First-principles data

Task: estimate the r2SCAN result for La5Cu2Ga3Al15 [I4mm, tetragonal].
Answer: energy of formation -0.49 eV/atom

Task: estimate the r2SCAN result for Bi3CuO6 [P2/m].
Answer: energy of formation -1.09 eV/atom

Q: What does r2SCAN give for ScCo3Si7 [R-3c]?
A: The energy of formation is -0.45 eV/atom.

Task: estimate the r2SCAN result for La3YAl8 [P3m1].
Answer: energy of formation -0.52 eV/atom

Task: estimate the r²SCAN+rVV10 result for CuAlCl5 [C2/c, monoclinic].
Answer: energy of formation -1.32 eV/atom

Task: estimate the r²SCAN+rVV10 result for BaBiS2F [P4/nmm].
Answer: energy of formation -2.00 eV/atom

Q: What does r2SCAN give for K3NaAg2H6 [P-3m1, trigonal]?
A: The energy of formation is -0.16 eV/atom.

Q: What does r2SCAN give for CoCuSn4 [C2/c, monoclinic]?
A: The energy of formation is 0.14 eV/atom.

Task: estimate the r2SCAN result for LiBaInO3 [P21/m].
Answer: energy of formation -2.23 eV/atom

Task: estimate the r2SCAN result for Na2Cu2Se3 [C2/m, monoclinic].
Answer: energy of formation -0.67 eV/atom

Task: estimate the r2SCAN result for GdBi2AuO6 [P2/m].
Answer: energy of formation -1.67 eV/atom

Task: estimate the r2SCAN result for ScNb3(PO4)6 [R3, rhombohedral].
Answer: energy of formation -2.71 eV/atom

Task: estimate the r²SCAN+rVV10 result for K3HCl2 [P-3m1, trigonal].
Answer: energy of formation -1.62 eV/atom

Q: What does r²SCAN+U+rVV10 give for K2LiNiBr6 [R-3m, rhombohedral]?
A: The energy of formation is -1.26 eV/atom.

Task: estimate the r²SCAN+U result for GdCrVO6 [Cc, monoclinic].
Answer: energy of formation -2.67 eV/atom

Q: What does r²SCAN+rVV10 give for C19H14F3N3 [P-1, triclinic]?
A: The energy of formation is -0.20 eV/atom.

Q: What does r²SCAN+rVV10 give for C12H12Cl2N2Pt [C2/c, monoclinic]?
A: The energy of formation is -0.14 eV/atom.

Q: What does r2SCAN give for InVSe2 [P-6m2, hexagonal]?
A: The energy of formation is -0.69 eV/atom.

Task: estimate the r2SCAN result for Ba8Au3N [C222, orthorhombic].
Answer: energy of formation -0.53 eV/atom

Task: estimate the r2SCAN result for YFeCoB2 [I-4m2, tetragonal].
Answer: energy of formation -0.42 eV/atom

Q: What does r²SCAN+U give for Tl2NiHfO6 [R3, rhombohedral]?
A: The energy of formation is -1.77 eV/atom.

Q: What does r2SCAN give for CaYCuSe3 [P2_1/m, monoclinic]?
A: The energy of formation is -1.73 eV/atom.

Task: estimate the r²SCAN+rVV10 result for Tl3YSe3 [P21/m].
Answer: energy of formation -1.09 eV/atom

Q: What does r2SCAN give for NiPd4Cu3 [P4/mmm, tetragonal]?
A: The energy of formation is -0.08 eV/atom.